KBa2VMo2O9 (space group P-3m1) by SCAN → heat of formation -2.65 eV/atom
monoclinic LuBiCl6 (space group C2) by r²SCAN → calculated density 3.89 g/cc, formation energy with respect to competing phases -2 meV atom⁻¹, cohesive energy 3.66 eV/atom
orthorhombic Ag2Pb2Hg2O5 (space group Pnna), temperature: 300, mass of: Hg, mass: 107.9 by Boltzmann equation in PET-MAD, on a structure that the potential relaxed and DFT didn't, with Hg's mass set to 107.9 → mean phonon thermal conductivity at 300 K from ML-potential Boltzmann transport with mass substitution on one element 0.96 W/(m K), largest principal value of the MLIP-BTE lattice thermal conductivity tensor at 300 K after mass substitution on one element 1.17 W/(m K), smallest principal value of the MLIP-based BTE lattice thermal conductivity tensor at 300 K with the mass of one element artificially altered 0.57 W/(m K), κ_lat anisotropy (max/min) at 300 K from the phonon BTE using an ML potential, with mass substitution on one element 2.06, mean lattice thermal conductivity κl at 300 K from Boltzmann transport using an ML potential, with all elements monoisotopic and one assigned a different mass 0.96 W/(m K), mean relative phonon linewidth at 300 K (BTE, machine-learning potential, one element's mass changed) 3.79 %
Li2BaTb3ScTe6 (space group R3m) by r²SCAN → CIELAB a* − b* 28
trigonal NaLiTa2O4 (space group P-3m1), temperature: 300 by HSE → average lattice thermal conductivity without isotope scattering at 300 K from the Boltzmann transport equation using HSE06 26.30 W/(m K), proportion of heat-carrying phonon scattering due to 4-phonon interactions at 300 K (Peierls-Boltzmann equation, HSE06 hybrid functional) 10.0 %, phonon mean-free-path at a normalised accumulated thermal conductivity of 0.5 at 300 K (Peierls–Boltzmann equation, HSE06) 43.2 nm
tetragonal AlBN2 (space group I-42d), temperature: 300, grain: 20 by r²SCAN → phonon thermal conductivity along the c axis at 300 K from r2SCAN Boltzmann transport calculations 99.39 W/(m K)
monoclinic VO2F (vanadium dioxyfluoride) (space group Cc) by r²SCAN → bulk modulus B0 33 GPa
rhombohedral NiPtO3 (space group R-3), double counting: following, bands: r2scan, kelvin: 600, wavelength: 633 by r2SCAN+DMFT at 600 K with no U on the anions → Eg (paramagnetic, DMFT optics) 2.0 eV, DMFT-calculated reflectivity R at λ = 633 nm 27 %, α(633 nm) from DMFT 0.0 per μm, threshold energy hν for an absorption coefficient of 5 per μm (insulator, DMFT) 2.2 eV, DMFT solar absorptance of a 200 nm film 29 %
rhombohedral Zr3Nb2 (space group R-3m) by r²SCAN → heat of formation 0.09 eV/atom
Zr5ReOs4 (space group P4/mmm), no spin by r²SCAN → computed energy gap 0.00 eV
ZnAl2SiN4 (space group I-42m), temperature: 300 by Boltzmann equation in the hybrid HSE06 → average lattice thermal conductivity at 300 K from the Boltzmann transport equation (HSE06) 70.97 W/(m K), lowest directional lattice thermal conductivity at 300 K from the Boltzmann transport equation with HSE06 70.41 W/(m K), lattice thermal conductivity anisotropy ratio κ_max/κ_min at 300 K (BTE, HSE06) 1.02, HSE06-BTE average phonon linewidth normalized by frequency at 300 K 0.40 %, relative coherence contribution to the lattice thermal conductivity at 300 K (BTE, HSE06) 0.22 %
trigonal LiMgAlF6 (space group P312) by r²SCAN → shear modulus μ 60 GPa, Young's modulus of elasticity 149 GPa
monoclinic Hg2AsP3 (space group Pc) by r2SCAN+rVV10 → magnetization M 0.00 μB/atom
orthorhombic Y3Ni3InSb2 (space group Imm2) by r2SCAN, with independent particles → optical constant k of the film at 365 nm 1.93, 365 nm refractive index (RI) of the film 3.10
rhombohedral Bi2CrRhO6 (space group R3) by r2SCAN+U → calculated density 9.10 g/cc, formation energy with respect to competing phases 41 meV atom⁻¹
trigonal Sc4MgB4ON2 (space group P3m1) by r²SCAN → bulk modulus B0 187 GPa